Compound & Case & Functional & Remark & Result \\
\hline
bare TiN(100) & reaction MoCl5 → MoCl4* + Cl* at a full inhibitor layer of CF3COOH (bound by CF3COOH → C2O2F3* + ½ H2; 5.6 per nm²), less one molecule per cell,, 1.78 nm² cell & r2SCAN+rVV10 & - & Bader net atomic charge of the reacting Ti at the saddle point 1.98 e; Bader net atomic charge of the reacting Mo at the saddle point 1.87 e; Bader net atomic charge of the reacting Cl at the saddle point -0.61 e \\
OH-terminated amorphous TiO2 (4.1 OH nm⁻²) & reaction HfCp2Cl2 → Hf(C5H5)2Cl* + Cl* (HfCp2Cl2 = dichlorobis(cyclopentadienyl)hafnium), lateral cell area: 1.46 nm² & r2SCAN+rVV10 & one patch of a glass that a learned potential made & Bader net atomic charge of the reacting Ti at the saddle point 2.34 e; Bader net atomic charge of the reacting O at the saddle point -1.26 e; Bader net atomic charge of the reacting Hf at the saddle point 2.32 e; Bader net atomic charge of the reacting Cl at the saddle point -0.66 e \\
pristine C54-TiSi2(001) & reaction Hf(NMe2)4 → C8H23HfN4* + H* (by C-H scission; Hf(NMe2)4 = tetrakis(dimethylamido)hafnium) at a full inhibitor layer of acetic acid (bound by AcOH → C2H3O2* + H*; 3.2 per nm²), less one molecule per cell,, lateral cell area: 1.57 nm² & r2SCAN+rVV10 & the slab has a lower form & Bader net atomic charge of the reacting Ti at the saddle point 1.37 e; Bader net atomic charge of the reacting Si at the saddle point -0.61 e; Bader net atomic charge of the reacting C at the saddle point 0.50 e; Bader net atomic charge of the reacting H at the saddle point -0.48 e \\